First-principles data

With r2SCAN meta-GGA, we obtain for Mg3GaSn2 (space group Cmmm, no. 65) an optical absorption per unit volume of a small spherical particle in water between 400 and 700 nm of 6.5 μm²/μm³ and an optical absorption per unit volume of a small spherical particle in water between 700 and 1350 nm of 3.0 μm²/μm³. With r2SCAN meta-GGA, we obtain for Zr2Rh3Si4 (space group Cmce, no. 64) an optical absorption per unit volume of a small spherical particle in water between 400 and 700 nm of 15 μm²/μm³ and an optical absorption per unit volume of a small spherical particle in water between 700 and 1350 nm of 4.4 μm²/μm³.